DFT results

According to r2SCAN, Sc2Zr3Sn3B (space group P63/mcm) (remark: the magnetic order is undecided) has a magnetization M of 0.00 μ_B/atom.